Calculated properties

gaseous GeH3(OMe) / PBE0-D3(BJ) / magnitude of the dipole moment: 1.16 D / highest occupied molecular orbital eigenvalue, ε_HOMO: -7.77 eV / calculated HOMO–LUMO gap: 7.54 eV / ZPE correction to the electronic energy: 170.7 kJ mol⁻¹ / standard molar entropy at 298 K: 308 J/(mol K) / harmonic wavenumber of the strongest infrared band: 2130 cm-1
gaseous Al(CH3)2I / ωB97X-D3(BJ) / permanent electric dipole moment (μ): 2.25 D